compound; space group; system; theory; remark; surface energy [J m⁻²]; experimental value
Cs8Pt; I4/m; (100) surface; DFT-r2SCAN; -; 0.08; -
Ca3YO4; I4/mmm; (001) surface; DFT-r2SCAN; -; 0.69; -
garnet-type Li3Sm3Te2O12; -; (110) surface; DFT-r2SCAN; -; 1.27; -
ordered Ta0.5Nb0.5N; P6_3/mmc; (20-23) surface; DFT-r2SCAN; -; 2.92; -
GaRh3S6; P2_1; (010) surface; DFT-r2SCAN; -; 0.73; -
Mg2CdB2; R-3m; (0001) surface; r²SCAN+rVV10; -; 0.99; -
CaPb3Te4; Pm-3m; (310) surface; r²SCAN+rVV10; -; 0.45; -
GeSeS; I2_12_12_1; (112) surface; DFT-r2SCAN; -; 0.39; -
LuPt2Ga2; P-3m1; (01-11) surface; DFT-r2SCAN; -; 1.08; -
Cs8Sb; I4/m; (100) surface; DFT-r2SCAN; perhaps lowered by a distortion; 0.05; -
VW2Si6; I4/mmm; (109) surface; DFT-r2SCAN; -; 2.44; -
Ba3MgTe2S3; P6_3/mcm; (10-10) surface; r²SCAN+rVV10; -; 0.38; -
Ga2GeTe; Pmn2_1; (010) surface; r²SCAN+rVV10; -; 0.42; -
Zr4S5; C2/m; (201) surface; DFT-r2SCAN; -; 0.64; -
B2O3; I213; (321) surface; DFT-r2SCAN; -; 0.25; B2O3 (phase not stated): mean surface energy 0.096 J/m² (solid)
Sc2C3; I-43d; (110) surface; DFT-r2SCAN; -; 1.11; -
Gd4Ti3O12; P-1; (010) surface; DFT-r2SCAN; -; 0.99; -
ordered NaSn0.5Ge0.5I1.5Br1.5; R3; (11-20) surface; r²SCAN+rVV10; -; 0.23; -
Y3InC2; Cmcm; (021) surface; DFT-r2SCAN; -; 1.27; -
ordered TaGe0.5Si1.5; P4mm; (110) surface; DFT-r2SCAN; -; 2.09; -
cubic strontium titanate; Pm-3m; (110) surface; DFT-r2SCAN; -; 1.22; -
Ca7YPd8; Pm-3m; (111) surface; DFT-r2SCAN; -; 0.93; -
Mn2FeB4; Immm; (101) surface; DFT-r2SCAN; -; 2.17; -
Hf3GeO8; I-42m; (001) surface; DFT-r2SCAN; -; 1.38; -
Ta2NiAl3; R-3m; (10-11) surface, spin-restricted; DFT-r2SCAN; -; 2.33; -
YMg4Al7C8; P3m1; (20-21) surface; DFT-r2SCAN; -; 1.44; -
Zn5(CN2)4(OH)F; Imm2; (100) surface; r²SCAN+rVV10; -; 0.59; -
Hg3IrO6; R-3; (01-12) surface; DFT-r2SCAN; -; 0.29; -
TiOSe; I4/m; (130) surface; r²SCAN+rVV10; -; 0.50; -
LiYAlB6; Pmma; (013) surface; DFT-r2SCAN; -; 1.92; -
potassium aurate; Pmmm; (010) surface; DFT-r2SCAN; -; 0.49; -
GeCl3; R-3c; (01-12) surface; r²SCAN+rVV10; perhaps lowered by a distortion; 0.12; -